Simulation summary

Sc2Sn (space group P4/nmm)
functional: DFT (r2SCAN)
V/N: 24 A^3/atom

Ca2La2O5 (space group P-1)
functional: DFT (r2SCAN)
mass density: 5.18 g/cm³
atomisation energy per atom: 6.34 eV/atom

Cs3Eu2F9 (space group P-3m1)
functional: r²SCAN+rVV10
V/N: 22 A^3/atom

Nd2MnTiO6 (space group P21/c)
functional: DFT (r2SCAN)
mass density: 6.54 g/cm³
E_compound − E_competing phases: -15 meV/atom

NaAgCuAuS2 (space group P4/nmm)
functional: DFT (r2SCAN)
magnetization M: 0.0 μ_B/atom

Ir4GaAl2 (space group I4/mmm)
functional: DFT (r2SCAN)
magnetization M: 0.0 μ_B/atom

Y11Sb5O28 (space group Pm)
functional: DFT (r2SCAN)
enthalpy of formation: -3.1 eV/atom

Ba2GaO3 (space group P21)
functional: DFT (r2SCAN)
mass density: 5.68 g/cm³
E_compound − E_competing phases: 38 meV/atom
atomisation energy per atom: 5.08 eV/atom

Cu2HgBeO5 (space group P2)
functional: r²SCAN+rVV10
enthalpy of formation: -1.1 eV/atom

(10-10)-oriented ordered As2Se1.5S1.5 surface (space group P31m)
functional: r²SCAN+rVV10
ionisation energy: 5.5 eV

HfSnWSe6 (space group P2)
functional: r²SCAN+rVV10
magnetization M: 0.0 μ_B/atom

Zr6Ta2WTc7C8 (space group Pmm2)
functional: DFT (r2SCAN)
enthalpy of formation: -0.6 eV/atom